Calculated properties

| Crystal | Symmetry | Case | Theory | Result |
|---|---|---|---|---|
| Mo$_{3}$Cr$_{2}$ | P4/mmm, tetragonal | +2.4% uniaxial strain parallel to [001] | MN12-SX | calculated band gap E$_{g}$ 0.00 eV |
| TaPb$_{2}$ | Fddd, orthorhombic | - | PET-OMAD-S (machine-learned potential) | mean atomic volume 23.5 Å³/atom |
| TiMoRu$_{2}$ | P4/mmm, tetragonal | (100) in-plane biaxial strain of +0.8% | PBEsol | mean atomic volume 14.4 Å³/atom |
| Nb$_{2}$VNi | Ama2, orthorhombic | -1.6% uniaxial strain parallel to [010] | r²SCAN | a 4.996 Å; cell length b 6.850 Å; length of lattice vector c 6.994 Å; theoretical density 8.198 g/cm³; mean NN distance 2.508 Å; minimum first-shell coordination distance d$_{min}$ of V 2.433 Å |
| In$_{6}$S$_{2}$OSe$_{6}$ | Imm2, orthorhombic | - | GW (G0W0@r2SCAN) | calculated band gap E$_{g}$ 2.22 eV |
| SrLi$_{2}$O$_{2}$ | I4$_{1}$/amd, tetragonal | - | SevenNet-0+D3(BJ) (machine-learned potential) | formation energy per atom -2.15 eV/atom |
| In$_{3}$VO$_{7}$ | R3m, rhombohedral | - | GW (G0W0@r2SCAN) | calculated direct band gap 4.296 eV |
| RuPd$_{8}$ | I4/mmm, tetragonal | - | MS1 | mean atomic volume 14.6 Å³/atom |